First-principles data

Sc3CBi in Cmcm | r²SCAN | density of electronic states at ε_F: 0.61 per eV per atom
Al2PdSc in #63 | r²SCAN | V_zz at the Sc nucleus: -2.66 ×10²¹ V/m² | EFG asymmetry parameter η at the Sc site: 0.89 | magnitude of the Sc quadrupole coupling constant: 14.2 MHz | highest Sc NQR frequency: 2.78 MHz | V_zz at the Pd nucleus: 4.06 ×10²¹ V/m² | EFG asymmetry parameter η at the Pd site: 0.38
Li2O in Pnma | r2SCAN shifted to the HSE06 gap | real part of the refractive index for E ∥ a at 589 nm: 1.66 | b-axis refractive index at 589 nm: 1.66 | refractive index n in the crystallographic c direction at λ = 589 nm: 1.67 [lab value: Li2O (Fm-3m): refractive index 1.64 (at 590 nm); Li2O (antifluorite (C1), Fm-3m): refractive index 1.644 (at 589 nm)]
Ni7Sr9O21 in #167 | HSE | largest magnitude of the magnetisation integrated over one Ni-centred atomic sphere: 1.70 μ_B
LaAgAsF in P4/nmm | r2SCAN shifted to the HSE06 gap | long-wavelength limit of the optical refractive index n_∞: 3.56 | electronic contribution to the dielectric constant: 12.7 | n at 589 nm: 4.69 | long-wavelength birefringence: 0.596 | birefringence at 589 nm: 0.756 | direct absorption onset at α = 1 μm⁻¹: 0.48 eV
PtLaSr2Ba in #123 | r²SCAN | density of electronic states at ε_F: 0.78 per eV per atom
UPbLi2Cl8 in #2 | r2SCAN+U | formation energy from the elements: -1.87 eV atom⁻¹
Zn2PdNi in #123 | r²SCAN | ρλ along the worst axis: 15.6 ×10⁻¹⁶ Ω m²
PdAg3Au4 in I4/mmm | r²SCAN | mean atomic volume: 17.0 Å³ per atom
BaO3 in #41 | r²SCAN | B/G: 2.97 | speed of sound (longitudinal): 4.11 km/s | shear sound velocity: 1.98 km/s | v_m: 2.23 km/s | T_D: 259 K | minimum lattice thermal conductivity: 0.69 W/mK
TbRhO3 in Pnma | r²SCAN | average Bader volume of Tb: 12.9 Å³ | average Bader volume of Rh: 11.6 Å³ | average Bader volume of O: 10.9 Å³
FeTe in Cmme | r2SCAN+rVV10 | modulus of rigidity: 17.6 GPa | Young's modulus (Y): 42.3 GPa | Poisson's coefficient ν: 0.20 | mass per unit volume: 6.06 g/cm^3 | bulk modulus: 22.3 GPa | universal anisotropy index A^U: 0.75 [lab value: FeTe (tetragonal, P4/nmm): density 6.8 g/cm³ (298 K)]
SnPt2La6 in #71 | r²SCAN | DOS at the Fermi level (SOC included): 0.95 per eV per atom
BaCu(PO4)Cl in P212121 | r²SCAN | energy above the convex hull: 0.0 meV/atom | cohesive energy per atom: 5.09 eV atom⁻¹ | mass per unit volume: 4.40 g/cm^3
AlYSe3 in #6 | r2SCAN+rVV10 | energy above the convex hull: 30 meV/atom | cohesive energy per atom: 4.80 eV atom⁻¹ | mass per unit volume: 4.27 g/cm^3
AgMg3Ba2Ge4 in #115 | r²SCAN | calculated energy band gap: 0.00 eV
Ta2Ti3B6 in #65 | r²SCAN | plasma frequency: 4.30 eV | √⟨v_F²⟩: 5.04 ×10⁵ m/s | bulk resistivity × electron mean free path: 14.3 ×10⁻¹⁶ Ω m² | plasma frequency along the direction where it is lowest: 3.18 eV | maximum plasma energy ħω_p: 5.53 eV | product of bulk resistivity and mean free path (ρ_0λ) along the optimal axis: 8.79 ×10⁻¹⁶ Ω m²
Sn5Ir4Ba2 in #63 | r²SCAN | average Bader charge of Ba: 1.28 e | average Bader charge of Ir: -1.14 e | average Bader charge of Sn: 0.40 e
SnZn3Ag4Ba2 in #115 | r²SCAN | real permittivity ε′ at 633 nm: -15 | dielectric loss factor ε″ at 633 nm wavelength: 16
Bi4(BO3)4(O2) in P-1 | r²SCAN | effective mass of holes at 12° to the b-axis: 0.89 m_0 | m_h at 16° to the (001) plane normal: 2.8 m_0 | hole eff. mass (13° from bc-plane normal): 3.9 m_0
ordered Mg0.5Zn2.5Au in #71 | r²SCAN | reflectance at a wavelength of 450 nm: 73 % | reflectance at a wavelength of 550 nm: 76 % | reflectance at a wavelength of 633 nm: 77 % | reflectance at a wavelength of 650 nm: 77 %
Mn6O7F5 in Cm | r2SCAN+U | net magnetic moment μ: 0.00 μB per atom
Cr2PrCsO8 in #164 | r²SCAN | mean atomic volume: 20.9 Å³ per atom
Pd4La2As3P in #115 | r²SCAN | V_zz at the La nucleus: -2.60 ×10²¹ V/m² | EFG asymmetry parameter η at the La site: 0.04 | magnitude of the La quadrupole coupling constant: 12.9 MHz | highest La NQR frequency: 2.77 MHz | V_zz at the P nucleus: -4.20 ×10²¹ V/m² | EFG asymmetry parameter η at the P site: 0.00
Sc3Hf3MnSb2 in P-62m | r²SCAN | Sc 3d contribution to N(E_F) in states per eV per Sc atom: 0.93 | Hf 5d contribution to N(E_F) in states per eV per Hf atom: 1.12 | Mn 3d contribution to N(E_F) in states per eV per Mn atom: 0.53 | Sb 5s contribution to N(E_F) in states per eV per Sb atom: 0.008 | Sb 5p contribution to N(E_F) in states per eV per Sb atom: 0.12
Zr4CN in Imma | r²SCAN | bulk modulus K: 139 GPa
CuIrSr2 in #160 | r2SCAN+rVV10 | wavelength at the reflectance minimum: 530 nm | reflectance at the dip: 39 %
Ti2MnLi2S6 in #12 | r²SCAN | average Bader volume of Li: 3.6 Å³ | average Bader volume of Mn: 10.7 Å³ | average Bader volume of Ti: 8.8 Å³ | average Bader volume of S: 26.9 Å³
Co9Nb2Zr in #166 | r²SCAN | d_NN(Co–Co): 2.37 Å | shortest Zr–Co bond length: 2.75 Å | shortest Nb–Co bond length: 2.76 Å
VRhIrZn in F-43m | r²SCAN | magnetic moment on the vanadium atom: 0.64 μ_B | magnetic moment on the rhodium atom: 0.31 μ_B | magnetic moment on the iridium atom: 0.08 μ_B
CeFeSi-type TiGdGe | r²SCAN | modulus of rigidity: 58.0 GPa | Young's modulus (Y): 142 GPa | Poisson's coefficient ν: 0.23 | mass per unit volume: 7.17 g/cm^3 | bulk modulus: 86.8 GPa | universal anisotropy index A^U: 0.46
SrFeBP2O10H2 in #15 | HSE | largest magnitude of the magnetisation integrated over one Fe-centred atomic sphere: 4.11 μ_B